DFT results

formula; case; theory; remark; result
perovskite cell of 8 SrTiO3 units with 7 of its titanium atoms replaced by zirconium; single SQS, zero stress, space group P-1; r2SCAN+rVV10; not checked against measurements; "ECoN(Zr) 6; largest deviation of Zr from its ideal lattice site 0.00 angstrom; average length of the bonds to titanium 1.992 angstrom; shortest bond distance involving titanium 1.989 angstrom; ECoN(Ti) 6; largest deviation of Ti from its ideal lattice site 0.00 angstrom"
polar orthorhombic (Pca21) ZrO2; in-plane lattice fixed to the polar phase's (111) plane at +2% biaxial strain, most stable orientation of this phase; r2SCAN+rVV10; -; "ECN of Zr 6.6; average bond distance of Zr to its bonded neighbors 2.155 angstrom; ECN of O 3.4; average bond distance of O to its bonded neighbors 2.154 angstrom"
perovskite cell of 8 BaTiO3 units with 7 of its titanium atoms replaced by zirconium; SG P1, 1 SQS cell, unstressed; r2SCAN+rVV10; "not checked against measurements; its symmetry isn't settled"; "ECoN(Zr) 6; largest deviation of Zr from its ideal lattice site 0.04 angstrom; average length of the bonds to titanium 2.004 angstrom; shortest bond distance involving titanium 1.958 angstrom; ECoN(Ti) 5.9; largest deviation of Ti from its ideal lattice site 0.07 angstrom"
CaZrO3 crystallized in a perovskite lattice; film orientation: (001), biaxial strain: +2%, SG: P21/m; r2SCAN+rVV10; not checked against measurements; "ECoN(Zr) 6; largest deviation of Zr from its ideal lattice site 0.00 angstrom; largest deviation of O from its ideal lattice site 0.64 angstrom"
Ruddlesden-Popper Sr2ZrO4; (001) film at 0% biaxial strain, space group P42/ncm; r2SCAN+rVV10; not checked against measurements; "ECoN(Zr) 6; largest deviation of Zr from its ideal lattice site 0.00 angstrom; largest deviation of O from its ideal lattice site 0.42 angstrom"
antipolar orthorhombic Pbca ZrO2 with an uncompensated oxygen-vacancy concentration of 6.25% of O sites; σ = 0, Zr32O60 supercell; r2SCAN+rVV10; -; "ECN of Zr 6.3; average bond distance of Zr to its bonded neighbors 2.142 angstrom; ECN of O 3.4; average bond distance of O to its bonded neighbors 2.141 angstrom"
tetragonal (P42/nmc) ZrO2 with Se on 1.56% of the anion sites; σ = 0, Zr32O63Se supercell; r2SCAN+rVV10; the tetragonal cell is distorted, and is tetragonal only on average; "ECN of Zr 6.3; average bond distance of Zr to its bonded neighbors 2.143 angstrom; ECN of O 3.2; average bond distance of O to its bonded neighbors 2.144 angstrom; ECN of Se 3.9; average bond distance of Se to its bonded neighbors 2.570 angstrom"
SrZrO3 crystallized in a perovskite lattice; film orientation: (111), biaxial strain: +2%, SG: P21/c; r2SCAN+rVV10; not checked against measurements; "ECoN(Zr) 6; largest deviation of Zr from its ideal lattice site 0.00 angstrom; largest deviation of O from its ideal lattice site 0.44 angstrom"